Calculated properties

crystal, space group, method, calculated smallest direct gap [eV]
YScInAlO6, R3, DFT-HSE06, 5.461